Simulation summary

A (010) film of Al2Cu (about 8 Å thick ({110} on the underlying cubic axes)) was studied in GGA-PBEsol, where its a equals 4.596 angstrom, its unit cell dimension b equals 6.661 angstrom, its mean nearest-neighbour (NN) spacing equals 2.551 angstrom and its thickness t measured between outermost atomic centres equals 7.051 angstrom. A nickel-for-silicon substitution (Ni_Si) in Mn₂CoSi [#47] (1/8 substitution) was studied in r2SCAN meta-GGA (remark: doubtful), where its a equals 2.999 angstrom, its unit cell dimension b equals 3.918 angstrom, its cell length c equals 3.973 angstrom, its avg. dopant–NN distance (8 neighbors) equals 2.496 angstrom and its volumetric strain based on volume per atom equals 3.997 %. Within r2SCAN meta-GGA, FeCo5Al6 [Cmmm] is found to have an a of 3.994 angstrom, a unit cell dimension b of 11.98 angstrom and a cell length c of 5.652 angstrom. An aluminum-for-germanium substitution (Al_Ge) in CaPtGe [#14] (doped with 25% aluminum) was studied in r2SCAN meta-GGA, where its a equals 6.034 angstrom, its unit cell dimension b equals 5.929 angstrom, its cell length c equals 7.882 angstrom, its avg. dopant–NN distance (3 neighbors) equals 2.449 angstrom and its volumetric strain based on volume per atom equals 0.264 %. Within r2SCAN meta-GGA, Pb substituting for Co in B2 TiCo [Pm-3m] (1 in 16) is found to have an a of 3.024 angstrom, an avg. dopant–NN distance (8 neighbors) of 2.761 angstrom and a volumetric strain based on volume per atom of 3.666 %. Within GGA-PBEsol, a (010) slab of BaRh₂In₅ (thickness ≈ 8 Å, indices referred to the ordered cell) is found to have an a of 4.344 angstrom, a unit cell dimension b of 11.08 angstrom, a mean nearest-neighbour (NN) spacing of 2.742 angstrom and a thickness t measured between outermost atomic centres of 6.808 angstrom. A scandium-for-tantalum substitution (Sc_Ta) in trirutile-type MgTa₂O₆ (1/8 substitution) was studied in r2SCAN meta-GGA, where its a equals 4.740 angstrom, its cell length c equals 9.251 angstrom, its avg. dopant–NN distance (6 neighbors) equals 2.086 angstrom and its volumetric strain based on volume per atom equals 1.319 %. Within GGA-PBEsol, an isolated sheet of MnSnSe₄ is found to have an a of 3.573 angstrom, a unit cell dimension b of 6.456 angstrom and a thickness t measured between outermost atomic centres of 3.054 angstrom. Within r2SCAN meta-GGA, a magnesium-for-mercury substitution (Mg_Hg) in stannite-type Cu₂HgSnTe₄ (1/4 substitution) is found to have an a of 6.257 angstrom, a cell length c of 12.35 angstrom, an avg. dopant–NN distance (4 neighbors) of 2.809 angstrom and a volumetric strain based on volume per atom of -0.227 %. Within HSE06 hybrid DFT, a sulfur-for-selenium substitution (S_Se) (3-fold site) in AgSe₃I [#53] (1/24 substitution) is found to have an a of 14.93 angstrom, a unit cell dimension b of 5.103 angstrom, a cell length c of 8.226 angstrom, an avg. dopant–NN distance (3 neighbors) of 2.369 angstrom and a volumetric strain based on volume per atom of -0.397 %. Within HSE06 hybrid DFT, MgZrGe2O7 [C2] is found to have an a of 6.621 angstrom, a unit cell dimension b of 8.643 angstrom and a cell length c of 4.955 angstrom. BaLaAuTe3 [Cmcm] was studied in r2SCAN meta-GGA, where its a equals 4.588 angstrom, its unit cell dimension b equals 15.18 angstrom and its cell length c equals 11.87 angstrom.